{"formula": "amorphous-phase GeSe₂", "case": "reaction Ge-Se + HCl → Ge-Cl + H-Se of one molecule with one Ge-Se bond, single typical site: bond length 2.36 Å, Ge under attack with 4 Se neighbors, departing Se with 2 Ge neighbors and a bond angle of 102°", "xc": "r²SCAN+rVV10", "remark": "a learned potential made the glass", "zero-point correction to the energy of the molecule beside the bond before it reacts (relative to the free gas and the empty glass) [eV]": 0.04, "zero-point correction to the transition-state energy (relative to the free gas and the empty glass) [eV]": -0.02, "zero-point correction to the reaction energy (from the free gas and the empty glass) [eV]": 0.05}
{"formula": "amorphous SiO2 with one OH group to six Si (modelled as Si36O75H6)", "case": "reaction Si-O + CH3OH → Si-OCH3 + H-O of one molecule with one Si-O bond, at one 1.64 Å bond picked as typical, with the attacked Si bonded to 4 O, and the leaving O to 2 Si at an angle of 132° to the bond", "xc": "r²SCAN+rVV10", "remark": "the glass is a bond-switching model; includes a lasting rearrangement of the glass", "zero-point correction to the energy of the molecule beside the bond before it reacts (relative to the free gas and the empty glass) [eV]": 0.04, "zero-point correction to the reaction energy (from the free gas and the empty glass) [eV]": 0.10}